Computed values

[r2SCAN] wurtzite GaN, Ga_i-Cd_Ga associate, charge 0, atom: N with 3 Ga at 1.90 Å and 1 Cd at 2.12 Å, 2.1 Å from the defect: Bader charge of N (ground state) = -1.57 e, change in the Bader charge of N (from the perfect crystal) = 0.04 e
[binary-encounter-Bethe (BEB) theory on G0W0 levels//ωB97X-D3(BJ)] gaseous GaMe3(OH2), name: aquatrimethylgallium (remark: this method missed its lab check): peak total electron-impact ionization cross section = 16.0 Å²
[HSE06 on r2SCAN geometries] amorphous In-Zn oxide (In:Zn = 2:1), O atom (bonded to 1 In and 3 Zn; 3.43 Å from the defect) at interstitial H (charge -1; as H on metal; nearest metals In at 2.0 Å, In at 2.1 Å, In at 2.8 Å, In at 3.0 Å and Zn at 3.0 Å) (remark: such values missed their lab check; a learned potential made the glass; usually not the lowest form at this charge; includes a lasting rearrangement of the glass): quadrupole coupling C_Q of ¹⁷O = 2.60 MHz
[DD-PBE0 on HSE06 geometries] BN (F-43m), Co_B defect, charge -1, spin 3/2, about Td symmetry, nucleus: Co with 4 N at 1.82 Å, part of the defect and with the most spin (remark: not checked against measurements): quadrupole coupling eQVzz/h of ⁵⁹Co = 0.00 MHz
[PBEsol on r2SCAN geometries] a-Si3N4 with F and NH after structural rearrangement, one impact of a neutral 50 eV Ar atom, incident at 55° from the normal, on a line that passes 0.90 Å from H 0.7 Å above the top and 0.89 Å from N at the top, slab at 0 K, at the moment of the greatest force on the projectile (remark: not checked against measurements; one trajectory, not a mean; a learned potential made the glass): potential energy (relative to the slab at rest and the projectile far away) = 13.20 eV
[r2SCAN] C-type Y2O3, Ni_Y defect, Y sublattice position coordinated by 6 O atoms, mean separation 2.28 Å, total spin magnetization 2 μB (charge state -1), 1 μB (charge state -2), metastable state of the -1 defect (remark: from an extrapolated curve; such values missed their lab check): relaxation energy (charge -2, from the geometry of charge -1) = 1.71 eV
[ωB97X-D3(BJ)] gaseous Si(OMe)3(dmp)⁺, doublet, cation of: (3-dimethylaminopropyl)trimethoxysilane: largest C-Si-O angle = 113 degrees, smallest N-Si-O angle = 56 degrees, largest N-Si-O angle = 170 degrees, smallest O-Si-O angle = 106 degrees, largest O-Si-O angle = 113 degrees
[r2SCAN ΔSCF on r2SCAN+rVV10 geometries] amorphous Al2O3 surface at a coverage of 7.2 OH per nm², C atom (bonded to 3 F and C; one of 2 alike) of intact adsorbed hexafluoroacetylacetone (enol), adsorption density 0.90 nm⁻² (remark: not checked against measurements; one small patch, and a learned potential made the glass; the surface is metastable, as it has a lower form): initial-state part of the C 1s shift (relative to C bonded to 3 F and C in gaseous Hhfac, a mean over 2 such atoms) = -0.20 eV
[HSE06] zincblende GaP (F-43m), H_i-Mg_Ga associate, charge -1, spin 1/2, about Cs symmetry, nucleus: Ga with 4 P at 2.35 to 2.36 Å, 3.87 Å from the atom with the most spin (remark: this charge is never the stable one): net spin on the atom (in its Voronoi cell) = 0.025 electrons, net s spin on the atom (in its PAW sphere) = 0.008 electrons, net p spin on the atom (in its PAW sphere) = 0.010 electrons, net d spin on the atom (in its PAW sphere) = 0.004 electrons
[G0W0 from r2SCAN + r2SCAN relaxation energies] ceria (CeO2) (Fm-3m), interstitial Ag (remark: a lower state may be missing; less sure for a partly filled d or f shell; r2SCAN misplaces the host's 4f levels; the host's gap may be too narrow; not converged with the cell's size; not checked against measurements): transition level above valence band (+2/+1) = 0.65 eV
[r2SCAN-D4//ωB97X-D3(BJ)] intermediate of the gas-phase ligand exchange AlH(C2H5)2 + AlH3 → AlH2(C2H5) + AlH2(C2H5), singlet state, old and new bonds both present (remark: not checked against measurements): enthalpy at 298 K relative to the separated reactants = -131.8 kJ/mol
[r2SCAN ΔSCF on r2SCAN+rVV10 geometries] TiN(111), with a full layer of NH in the places of the next N, O atom (in CO2; bonded to C, and to 3 Ti of the surface) of reacted CO2 (turned into CHNO2 (with NH from the slab, on Ti)), coverage 1.08 per nm² (remark: not checked against measurements; an idealized termination; other products may be lower): core-level O 1s binding-energy shift (relative to O bonded to C in gaseous CO2, after adding the adsorbate-free surface's work function) = -7.36 eV, initial-state part of the O 1s shift (relative to O bonded to C in gaseous CO2, after adding the adsorbate-free surface's work function) = -3.01 eV, final-state (screening) part of the O 1s shift (relative to O bonded to C in gaseous CO2, after adding the adsorbate-free surface's work function) = -4.35 eV